Calculated properties

Sn4GeSe5 (I4, tetragonal)
functional: r2SCAN+rVV10
calculated hydrostatic deformation potential of the lowest direct gap (dE/d ln V): 4.26 eV
inverse volume compressibility: 46.2 GPa

HgTl3Li3Br8 (R-3m, rhombohedral)
functional: r2SCAN+rVV10
ΔE(VB1–VB2): 0.47 eV

CdHg2Cs3Cl9 (P-3m1, trigonal)
functional: r2SCAN+rVV10
me* (∥ ab): 0.20 m_e
effective mass of electrons along the crystallographic c axis: 0.21 m_e

Pt5Pd5V (P1, triclinic)
functional: r²SCAN
per-atom electron population of the occupied V(3d) states: 3.6
occupied V 3d band centre relative to EF: -2.24 eV
per-atom electron population of the occupied Pd(4d) states: 9.2
occupied Pd 4d band centre relative to EF: -2.95 eV
per-atom electron population of the occupied Pt(5d) states: 8.9
occupied Pt 5d band centre relative to EF: -3.31 eV

zinc gallate (ZnGa2O4) (Imma, orthorhombic)
functional: r2SCAN+SOC
spin-splitting energy ΔE (VB): 0.00 meV
linear spin-splitting coefficient for holes: 0.00 eV Å
spin splitting of the conduction band: 0.00 meV
conduction band spin splitting parameter αc: 0.00 eV Å

AuNi2Fe (Pmmm, orthorhombic)
functional: r²SCAN
reflectance at 450 nm: 63 %
reflectance at 550 nm: 66 %
reflectance at 633 nm: 67 %
reflectance at 650 nm: 67 %

Pu3CrRb2O12 (C2/m, monoclinic)
functional: r2SCAN+U
EFG tensor eigenvalue Vzz for Rb: -0.70 ×10²¹ V/m²
quadrupole asymmetry parameter for rubidium: 0.45
size of the Rb NMR quadrupolar coupling CQ: 2.25 MHz
highest-frequency Rb NQR line: 1.16 MHz
EFG tensor eigenvalue Vzz for Cr: 2.22 ×10²¹ V/m²
quadrupole asymmetry parameter for chromium: 0.34

MgBi2O5 (Pbca, orthorhombic)
functional: r²SCAN
electron DOS mass mde: 0.45 m_e
effective density of states in the conduction band at 300 K: 7.5e+18 per cm³
CB1–CB2 separation: 0.27 eV
mh: 6.9 m_e
hole DOS effective mass: 7.7 m_e
300 K effective density of valence-band states NV: 5.4e+20 per cm³

PtTi6C4 (Cmcm, orthorhombic)
functional: r²SCAN
calculated band gap including spin-orbit coupling: 0.00 eV

VRb4Te4 (P42/nmc, tetragonal)
functional: r2SCAN+rVV10
EFG tensor eigenvalue Vzz for Rb: 1.69 ×10²¹ V/m²
quadrupole asymmetry parameter for rubidium: 0.06
size of the Rb NMR quadrupolar coupling CQ: 5.46 MHz
highest-frequency Rb NQR line: 2.73 MHz
EFG tensor eigenvalue Vzz for V: -5.45 ×10²¹ V/m²
quadrupole asymmetry parameter for vanadium: 0.00

C2H10Cl2N2O (P21/c)
functional: r2SCAN+rVV10 shifted to the HSE06 gap
principal index of refraction at λ = 589 nm with vibration direction 26° from c: 1.65
index of refraction for b-polarized light (589 nm): 1.67
real part of the refractive index at 589 nm with the electric field 39° off the a axis: 1.68

TaAgTeO6 (P-31c, trigonal)
functional: r²SCAN
first-neighbor distance r(Te–O): 1.94 Å
first-neighbor distance r(Ta–O): 2.00 Å
first-neighbor distance r(Ag–O): 2.51 Å